First-principles data

Compound; Space group; Case; Method; Remark; Result
(110) AlCu₂Ta surface; P4mm; 4.0 Å slab; r2SCAN; -; density of states within about 0.2 eV of the Fermi energy 0.687 states/eV per atom
Ge₆Mo₉W; C2; Nb incorporated on the Mo sublattice (NbMo) (6-fold site), substituted fraction x = 1/18; PET-OMat-S (machine-learned potential); -; substitution energy -0.29 eV
Mg₄SbSn; P4/mmm; neutral Sb vacancy (VSb), 48-atom supercell; r2SCAN; doubtful; density of states within about 0.4 eV of the Fermi energy 0.305 states/eV per atom
NbWS3Se; -; sheet; r2SCAN; -; "cell length a 3.310 Å; length of lattice vector b 5.738 Å; thickness between the outermost atoms 3.245 Å"
Be₂CdSe₃; Fdd2; -; HSE06; -; calculated energy band gap 3.40 eV
GaInO₄Zn; R3m; Ir incorporated on the Ga sublattice (IrGa), substituted fraction x = 1/4; optB88-vdW; -; total spin magnetic moment of the cell 2.031 Bohr magnetons
Zn2Cr3AlSe8; R-3m; neutral Cu interstitial, 28-atom cell, from the pure elements; PBEsol; -; formation energy 1.21 eV
Ti2N2S; Cmc21; -; LDA; doubtful: it includes the strain energy of another functional's geometry; ΔH_f -1.46 eV per atom
α-MoNiO₄; -; Au incorporated on the Mo sublattice (AuMo) (site 2 of 2), substituted fraction x = 1/4; PBEsol; doubtful: the moment doesn't fit the electron count, so bands are partly filled on this k-mesh; calculated highest occupied to lowest unoccupied eigenvalue gap 0.000 eV
(112̄0) AgCl₅Na₄ surface; R3̄m; 4.0 Å slab; r2SCAN; doubtful: it includes the strain energy of another functional's geometry; surface formation energy 0.34 J m-2
LaV6Sn6; P6/mmm; (10-11) surface, 4.2 Å film; PBEsol; -; work function Φ 4.45 eV
Co₂CuNb; Fm3̄m; Ag incorporated on the Cu sublattice (AgCu), substituted fraction x = 1/8; HSE06; -; density of states within about 0.4 eV of the Fermi energy 0.241 states/eV per atom